Simulation summary

When the AlGaN<sub>2</sub>(000-1)–YGa interface is calculated with r2SCAN meta-GGA, the interface energy is 0.74 J/m².
We ran r2SCAN meta-GGA on the SiGe(001)–Sr<sub>5</sub>Ge<sub>3</sub> interface and found that its interface energy is -0.12 J/m².
We ran r2SCAN meta-GGA on the aluminum phosphide (001)–TiCr<sub>2</sub> interface and found that its interface energy is 0.44 J/m².
We ran r2SCAN meta-GGA on AuPb2 on GaAs(110) and found that its interface energy is 0.69 J/m².
When the indium phosphide (001)–Nb<sub>3</sub>Pt interface is calculated with r2SCAN meta-GGA, the interface energy is 0.14 J/m².
We ran r2SCAN meta-GGA on the gallium phosphide (110)–platinum monogermanide interface and found that its interface energy is 0.67 J/m².
When the AlGaN<sub>2</sub>(10-10)–Ni<sub>5</sub>Ga<sub>3</sub> interface is calculated with r2SCAN meta-GGA, the interface energy is 1.73 J/m².
When Y2Au on diamond(110) is calculated with r2SCAN meta-GGA, the interface energy is 3.57 J/m².
We ran r2SCAN meta-GGA on the α-Ga<sub>2</sub>O<sub>3</sub>(11-20)–NbIr interface and found that its interface energy is -1.75 J/m².
We ran r2SCAN meta-GGA on the cadmium selenide (10-10)–PdCu<sub>3</sub> interface and found that its interface energy is 1.00 J/m².
We ran r2SCAN meta-GGA on the zinc selenide (001)–potassium interface and found that its interface energy is -1.86 J/m².
When the silicon(001)–zirconium disilicide interface, with interfacial Ag is calculated with r2SCAN meta-GGA, the interface energy is 1.13 J/m².
We ran r2SCAN meta-GGA on the Cd<sub>2</sub>SeTe(001)–ZrIr<sub>2</sub> interface and found that its interface energy is 1.06 J/m².
We ran r2SCAN meta-GGA on the silicon(001)–pentatantalum trisilicide interface, with interfacial Pd and found that its interface energy is 1.29 J/m².
We ran r2SCAN meta-GGA on the germanium(110)–ScSn<sub>2</sub> interface and found that its interface energy is 0.04 J/m².
We ran r2SCAN meta-GGA on the germanium(110)–RhSn<sub>2</sub> interface and found that its interface energy is 0.64 J/m².
When the aluminum nitride (000-1)–Ta<sub>2</sub>AlC interface is calculated with r2SCAN meta-GGA, the interface energy is 1.17 J/m².
When the 4H-SiC(0001)–TaCo<sub>3</sub> interface is calculated with r2SCAN meta-GGA, the interface energy is 1.22 J/m².
We ran r2SCAN meta-GGA on Ni2Ga3 on diamond(111) and found that its interface energy is 3.85 J/m².
When the β-Ga<sub>2</sub>O<sub>3</sub>(001)–CoZn<sub>13</sub> interface is calculated with r2SCAN meta-GGA, the interface energy is 1.29 J/m².
We ran r2SCAN meta-GGA on the 4H-SiC(0001)–magnesium interface and found that its interface energy is 1.11 J/m².
We ran r2SCAN meta-GGA on the gallium nitride (0001)–VPd<sub>3</sub> interface and found that its interface energy is 1.45 J/m².
We ran r2SCAN meta-GGA on the silicon(001)–iridium monosilicide interface and found that its interface energy is 1.26 J/m².
When the silicon(001)–tantalum trialuminide interface is calculated with r2SCAN meta-GGA, the interface energy is 1.24 J/m².